First-principles data

With DD-RSH-CAM, we obtain for interstitial Cl in ScAl7N8 (Cm) (an ordered alloy) (remark: the guest may have taken a host atom's site) a minimum Cl–Al interatomic distance in charge state +4 of 2.30 angstrom, a minimum Cl–Al interatomic distance in charge state +3 of 2.29 angstrom and a minimum Cl–Al interatomic distance in charge state +2 of 2.30 angstrom. Calculations on Cl_N in Al7BN8 (Cm) (an ordered alloy, on the 2a site with 1 B + 3 Al neighbours at a mean 1.83 Å) with HSE06 (remark: this charge state isn't settled) yield a minimum Cl–Al interatomic distance in charge state +2 of 2.23 angstrom, an off-center distance of the Cl dopant, charge state +2 of 0.18 angstrom, a minimum Cl–Al interatomic distance in charge state 0 of 2.22 angstrom, an off-center distance of the Cl dopant, charge state 0 of 0.05 angstrom, a minimum Cl–B interatomic distance in charge state -2 of 1.78 angstrom and an off-center distance of the Cl dopant, charge state -2 of 1.65 angstrom. Calculations on Cl_i in YAG (YAG) with HSE06 (remark: the guest may have taken a host atom's site) yield a minimum Cl–Al interatomic distance in charge state +2 of 2.33 angstrom and a minimum Cl–Al interatomic distance in charge state -1 of 2.22 angstrom. With HSE06, we obtain for Cl_N in YAl3N4 (yttrium aluminum nitride) (Cm) (an ordered alloy, on the 2a site with 4 Al neighbours at a mean 2.02 Å) (remark: this charge state isn't settled) a minimum Cl–Al interatomic distance in charge state +2 of 2.41 angstrom and an off-center distance of the Cl dopant, charge state +2 of 0.03 angstrom.